Q: What does PET-OMAD-S (machine-learned potential) give for CsSr4 [R-3m]?
A: The incompressibility is 9 GPa.